| Crystal | Symmetry | Functional | Result | observed |
|---|---|---|---|---|
| KB5C | P4/nmm | r2SCAN meta-GGA | net magnetic moment 0.0 μB per atom | - |
| K5AgPb3I12 | Pm | r2SCAN meta-GGA | formation energy -1.2 eV per atom | - |
| GeSi4As | I4_1/a | r²SCAN+D4 | theoretical band gap 0.7 eV | - |
| TaMo4 | I4/mmm | r2SCAN meta-GGA | volume 16 Å³ per atom | - |
| Cr5Si | Cmmm | GGA-PBEsol | density 7.15 g/cm³; energy above competing phases 69 meV/atom; states at Fermi level 0.41 per eV per atom | - |
| CaCu5V2O12 | C2 | r2SCAN meta-GGA | density 5.58 g/cm³; energy above competing phases 80 meV/atom; cohesive energy 4.83 eV/atom; states at Fermi level 0.19 per eV per atom | - |
| Hf4ZnC3Te | P2_1/m | r2SCAN meta-GGA | bulk modulus 146 GPa | - |
| orthorhombic MgSiN2 | Pna21 | r2SCAN meta-GGA | density 3.16 g/cm³; energy above competing phases -216 meV/atom; cohesive energy 5.36 eV/atom | density 3.12 g/cm³ (X-ray density, X-ray powder diffraction) |